Simulation summary

We ran DFT-LDA on W2Ti2S5Te3 in Cm and found that its density of states within about 0.4 eV of the Fermi level is 0.574 states/eV per atom.
When B substituting for N (site 3 of 3) in HfZr4N5 in R-3m (20% B) is calculated with DFT (PBEsol), the density of states within about 0.4 eV of the Fermi level is 0.344 states/eV per atom.
We ran DFT (PBEsol) on Hf-site Nb in tetragonal HfTi2N3 in I4/mmm (1 out of 5) and found that its density of states within about 0.4 eV of the Fermi level is 0.392 states/eV per atom.
When Ge substituting for Al in B2 RuAl in Pm-3m (1 in 16) is calculated with DFT (PBEsol), the density of states within about 0.4 eV of the Fermi level is 0.697 states/eV per atom.
When orthorhombic HfTi7Si8 in Fmmm is calculated with SCAN, the density of states within about 0.4 eV of the Fermi level is 0.545 states/eV per atom.
We ran DFT (PBEsol) on orthorhombic Hf3Zr in Pmm2 and found that its density of states within about 0.4 eV of the Fermi level is 0.931 states/eV per atom, its shear modulus (Hill average) is 51.39 GPa and its Young's modulus (Hill average) is 133.4 GPa.
We ran r2SCAN meta-GGA on NbLi in Pm-3m and found that its density of states within about 0.4 eV of the Fermi level is 0.586 states/eV per atom.
When Ti-site Mo in NiAs-type TiS (1 out of 18) is calculated with GFN1-xTB (tight binding), the density of states within about 0.4 eV of the Fermi level is 2.698 states/eV per atom.
We ran DFT (PBEsol) on tetragonal TaSiC2 in P-4m2 and found that its density of states within about 0.4 eV of the Fermi level is 0.507 states/eV per atom.
When orthorhombic Hf2TiC3 in Immm is calculated with WC, the density of states within about 0.4 eV of the Fermi level is 0.158 states/eV per atom.
When orthorhombic Ta3VW2N6 in Pmm2 is calculated with r2SCAN meta-GGA, the density of states within about 0.4 eV of the Fermi level is 0.338 states/eV per atom.
When orthorhombic In2Ga4P3Sb3 in Pmm2 is calculated with r2SCAN meta-GGA, the density of states within about 0.4 eV of the Fermi level is 0.027 states/eV per atom.
We ran r2SCAN meta-GGA on Ti-site Hf (next to 3 C and 3 N) in trigonal Ti3CN2 in P-3m1 (x_Hf = 16.7%) and found that its density of states within about 0.4 eV of the Fermi level is 0.351 states/eV per atom.
When a 2D slab of Hf4S3Te4Se is calculated with DFT (PBE), the density of states within about 0.4 eV of the Fermi level is 0.147 states/eV per atom and the energy of mixing from Hf4S3Se5 and Hf4S3Te5 as such sheets is -0.371 meV/atom.
We ran DFT (PBEsol) on a neutral Ge monovacancy in Heusler LiPd2Ge in Fm-3m (32-atom host supercell) (remark: doubtful: the average over energy may be far from the value at the Fermi level itself, and can even change the other way) and found that its density of states within about 0.4 eV of the Fermi level is 0.457 states/eV per atom.
We ran DFT (PBEsol) on hexagonal WMo2C3 in P-6m2 and found that its density of states within about 0.4 eV of the Fermi level is 0.203 states/eV per atom.
We ran DFT (PBE) on monoclinic Zr6Co4GeSi5 in Cm and found that its density of states within about 0.4 eV of the Fermi level is 0.752 states/eV per atom.
When Zn substituting for Si in LaCuSi in P63/mmc (1 in 8) is calculated with DFT (PBEsol), the density of states within about 0.4 eV of the Fermi level is 0.710 states/eV per atom.
When Pd-site Ag in pyrite-type PdSe2 (1 out of 8) is calculated with DFT (PBEsol), the density of states within about 0.4 eV of the Fermi level is 0.549 states/eV per atom.
When Si-site Hf in CsCl-type SiRu (1 out of 16) is calculated with DFT (PBE), the density of states within about 0.4 eV of the Fermi level is 0.177 states/eV per atom.
We ran DFT (PBE) on Au5InSn6 in C2/m and found that its density of states within about 0.4 eV of the Fermi level is 0.399 states/eV per atom.
We ran r²SCAN+rVV10 on P-site Sb (site 2 of 3) in monoclinic TaNbMo4P6 in Cm (1 out of 12) and found that its density of states within about 0.4 eV of the Fermi level is 0.422 states/eV per atom.
We ran DFT (PBEsol) on L21 VFe2Sn (remark: not the ground state) and found that its density of states within about 0.4 eV of the Fermi level is 1.035 states/eV per atom, its spin polarisation near the Fermi level is 40.31 % and its largest spin moment on one atom is 0.588 μB.
We ran DFT (PBE) on orthorhombic Ti8C3N in C222 and found that its density of states within about 0.4 eV of the Fermi level is 0.667 states/eV per atom.
We ran r2SCAN meta-GGA on a 2D slab of TaMoSe4 (remark: doubtful) and found that its density of states within about 0.4 eV of the Fermi level is 0.478 states/eV per atom.
We ran r2SCAN meta-GGA on cubic Nb3Au in Fm-3m and found that its density of states within about 0.4 eV of the Fermi level is 0.978 states/eV per atom.
We ran GFN1-xTB (tight binding) on Ti-site Hf (site 2 of 2) in trigonal LiTi3S6 in P-3m1 (1 out of 9) (remark: doubtful: it relaxed to a cell whose proportions differ from the given one's by over 8%) and found that its density of states within about 0.4 eV of the Fermi level is 0.811 states/eV per atom.
We ran DFT-LDA on orthorhombic AuAg3 in Cmmm (remark: doubtful) and found that its density of states within about 0.4 eV of the Fermi level is 0.253 states/eV per atom.
We ran DFT (PBE) on orthorhombic MgCdZr2Ni4In2 in Amm2 and found that its density of states within about 0.4 eV of the Fermi level is 0.600 states/eV per atom.
We ran DFT (PBE) on W-site Ta in ω-WB2 (x_Ta = 8.33%) (remark: doubtful: the average over energy may be far from the value at the Fermi level itself, and can even change the other way) and found that its density of states within about 0.4 eV of the Fermi level is 0.288 states/eV per atom.
We ran DFT (PBE) on Pt substituting for Fe in Cr3Fe3Ir2 in P-6m2 (1 in 9) and found that its density of states within about 0.4 eV of the Fermi level is 1.010 states/eV per atom.
We ran DFT (PBE) on trigonal Ga3AlN3As in P3m1 (remark: doubtful) and found that its density of states within about 0.4 eV of the Fermi level is 0.109 states/eV per atom.